r2SCAN+rVV10 run on WMo2VTe8 (P3m1), neutral vacancy on the Te sublattice (v_{Te}) (site 2 of 8), 36-atom cell finished: net spin moment of the cell = 5.062 μB, largest spin moment on one atom = 1.241 μB
r2SCAN+D3(BJ) run on InAl2Ga3Te3Se3 (Cm) finished: mean electron effective mass = 0.26 electron masses
hybrid DFT (HSE06) run on AgCu2PS4 (Pmn21), Br-for-S substitution (Br_{S}) (site 1 of 3), 1 in 16 (remark: doubtful: it includes the strain energy of another functional's geometry) finished: substitution energy = 1.01 eV
DFT (PBEsol) run on LaO3 (Cmcm), (001) surface, 4.2 Å film finished: electron affinity = 3.87 eV
MACE-MPA-0 (machine-learned potential) run on SrCo2Ga2 (P4/nmm) finished: formation energy = -0.16 eV per atom
DFT (r2SCAN) run on Ti3ZnN2 (P63/mmc), neutral vacancy on the N sublattice (V_{N}), 48-atom cell finished: density of states within about 0.4 eV of the Fermi level = 0.526 states/eV per atom
DFT (PBEsol) run on CaMnOS (Cmc21), neutral interstitial Mn (Mn_{i}), 32-atom cell (remark: not the ground state) finished: net spin moment of the cell = 41 μB, largest spin moment on one atom = 3.858 μB
r2SCAN+D3(BJ) run on Sc5ZrIn4 (P4/mmm), neutral vacancy on the Sc sublattice (V_{Sc}) (site 2 of 3), 40-atom cell finished: density of states within about 0.4 eV of the Fermi level = 0.769 states/eV per atom
hybrid DFT (HSE06) run on HfGe3O8 (P2/m), neutral vacancy on the Hf sublattice (V_{Hf}), 48-atom cell, from the pure elements (remark: doubtful: it includes the strain energy of another functional's geometry) finished: formation energy = 17.13 eV
DFT (PBEsol) run on Na2UF6 (P-3), Sr-for-Na substitution (Sr_{Na}) (site 1 of 3), 1 in 8 finished: net spin moment of the cell = 9 μB, largest spin moment on one atom = 1.919 μB
DFT (r2SCAN) run on CaNi2In2 (I4/mmm) finished: volume = 19.7 Å³ per atom
PET-OMat-S (machine-learned potential) run on Fe4Co3Pd (I4/mmm) finished: formation energy = 0.01 eV per atom
DFT (PBEsol) run on Ca5SbP2 (Fmmm), Bi-for-P substitution (Bi_{P}), 1 in 8 finished: density of states within about 0.4 eV of the Fermi level = 0.293 states/eV per atom
DFT (PBEsol) run on MgAu2Ga (P63/mmc) finished: density of states within about 0.4 eV of the Fermi level = 0.215 states/eV per atom
DFT (r2SCAN) run on Co2RhAg2Al5 (Amm2) finished: theoretical band gap = 0.00 eV
DFT (PBEsol) run on Hf3Si, film with its surfaces parallel to the (100) planes, about 11 Å thick, with Mn for the outermost Hf finished: density of states within about 0.2 eV of the Fermi level = 0.913 states/eV per atom, spin polarisation near the Fermi level = -6.58 %, largest spin moment on one atom = 3.466 μB
r2SCAN+rVV10 run on TiNb3C2As2 (P3m1) finished: density of states within about 0.2 eV of the Fermi level = 0.267 states/eV per atom
PET-OMAD-S (machine-learned potential) run on silicon(IV) selenide (P21/c) (remark: doubtful: it includes the strain energy of another functional's geometry) finished: formation energy = -0.41 eV per atom [experimental value: SiSe2 (phase not stated): formation enthalpy = -177.6 kJ/mol (single crystal, 298.15 K, fluorine combustion calorimetry)]
DFT (r2SCAN) run on Nb5Bi (Cmmm) finished: volume = 19.0 Å³ per atom
DFT (PBEsol) run on V3W3Cr2(010) surface (Immm), 10.7 Å film finished: density of states within about 0.2 eV of the Fermi level = 0.799 states/eV per atom
DFT (r2SCAN) run on V3B3C(001) surface (Cmcm), 4.4 Å film finished: work function = 4.57 eV
DFT (PBEsol) run on Ba2AgGa4Ge3 (C222) finished: density of states within about 0.4 eV of the Fermi level = 0.353 states/eV per atom
DFT (r2SCAN) run on Hf5Nb3CN7 (Pm), neutral interstitial C (C_{i}), 32-atom cell, from the pure elements finished: formation energy = 4.66 eV
DFT (r2SCAN) run on Rh7In (Fm-3m) finished: density of states within about 0.4 eV of the Fermi level = 1.026 states/eV per atom
HSE12s run on ScTiAl6 (P4/mmm) finished: density of states within about 0.4 eV of the Fermi level = 0.335 states/eV per atom
DFT (r2SCAN) run on Pd20Te7 (R-3), Au-for-Pd substitution (Au_{Pd}) (site 3 of 4), 1 in 20 finished: lattice constant a = 12.00 Å, lattice constant c = 11.21 Å, mean distance from the doped site to its 10 nearest neighbours = 2.919 Å, change in volume per atom = 0.678 %
hybrid DFT (HSE06) run on NbIrCu4 (F-43m), neutral antisite Nb on the Cu sublattice (Nb_{Cu}), 24-atom cell finished: density of states within about 0.4 eV of the Fermi level = 0.376 states/eV per atom
DFT (PBEsol) run on K3H2F (Immm) finished: lowest optical phonon at the zone centre (negative if imaginary) = 92.51 cm⁻¹
DFT (r2SCAN) run on B1 zinc monoxide, Fe-for-Zn substitution (Fe_{Zn}), 1 in 16 (remark: doubtful: the run may have ended in a false, metastable or unconverged electronic or spin state) finished: mean distance from the doped site to its 6 nearest neighbours = 2.121 Å
PET-OMat-S (machine-learned potential) run on Y6BiSe5 (C2/m) finished: formation energy = -1.60 eV per atom
r2SCAN+D3(BJ) run on Zr5P2S4 (R-3m), neutral vacancy on the S sublattice (V_{S}) (6-fold site), 33-atom cell finished: density of states within about 0.4 eV of the Fermi level = 0.435 states/eV per atom
hybrid DFT (HSE06) run on Pt2Ni3Si2 (C2/m) finished: density of states within about 0.4 eV of the Fermi level = 0.311 states/eV per atom